Compound  Case  Method  Remark  Result
Cl interstitial in amorphous In-Ga-Zn-O (In:Ga:Zn = 10:1:1)  charge -1, as a chloride ion, with Cl bonded to Ga at 2.30 Å, In at 2.79 Å, In at 2.90 Å, In at 2.93 Å  DFT (r2SCAN)  a learned potential made the glass  highest harmonic LVM wavenumber of the defect in a rigid host 286 cm-1; Bader charge on that Cl atom -0.67 e
substitutional N at the O site in low-density amorphous InGaZnO4 (ρ = 4.75 g/cm³)  charge -1, as a nitride ion, with N bonded to Ga at 1.82 Å, In at 2.06 Å, In at 2.09 Å  DFT (r2SCAN)  a learned potential made the glass  highest harmonic LVM wavenumber of the defect in a rigid host 758 cm-1; Bader charge on that N atom -1.60 e
amorphous gallium zinc oxide (2:1 Ga:Zn) with one O replaced by N  charge -1, as a nitride ion, with N bonded to Ga at 1.86 Å, Ga at 1.90 Å, Zn at 2.03 Å, Zn at 2.05 Å  DFT (r2SCAN)  a learned potential made the glass  highest harmonic LVM wavenumber of the defect in a rigid host 736 cm-1; Bader charge on that N atom -1.58 e
F interstitial in amorphous Ga-Zn-O (Ga:Zn = 5:1)  charge state -1, fluoride ion, F–Ga bond lengths 1.95 and 2.09 Å  DFT (r2SCAN)  a learned potential made the glass  highest harmonic LVM wavenumber of the defect in a rigid host 414 cm-1; Bader charge on that F atom -0.81 e
interstitial Cl in amorphous In-Ga-Zn oxide (In:Ga:Zn = 1:3:6)  charge -1, as a chloride ion, with Cl bonded to Zn at 2.53 Å, Ga at 2.58 Å, Zn at 2.71 Å, Zn at 2.77 Å, In at 2.84 Å  DFT (r2SCAN)  a learned potential made the glass  highest harmonic LVM wavenumber of the defect in a rigid host 253 cm-1; Bader charge on that Cl atom -0.70 e
N_O in amorphous In-Ga-Zn-O (In:Ga:Zn = 2:3:1)  charge -1, as a nitride ion, with N bonded to Ga at 1.84 Å, Ga at 1.88 Å, Ga at 2.08 Å, In at 2.14 Å  DFT (r2SCAN)  a learned potential made the glass  highest harmonic LVM wavenumber of the defect in a rigid host 825 cm-1; Bader charge on that N atom -1.64 e
interstitial O in amorphous In-Ga-Zn oxide (In:Ga:Zn = 3:2:1)  charge -2, as an oxide ion, with O bonded to Ga at 1.80 Å, In at 2.11 Å, In at 2.55 Å  DFT (r2SCAN)  a learned potential made the glass  highest harmonic LVM wavenumber of the defect in a rigid host 627 cm-1; Bader charge on that O atom -1.26 e
F_O in amorphous In-Ga-Zn-O (In:Ga:Zn = 5:1:3)  q = +1, fluoride, d(F–Zn) = 2.01 Å, d(F–In) = 2.32 Å, 2.55 Å  DFT (r2SCAN)  a learned potential made the glass  highest harmonic LVM wavenumber of the defect in a rigid host 344 cm-1; Bader charge on that F atom -0.80 e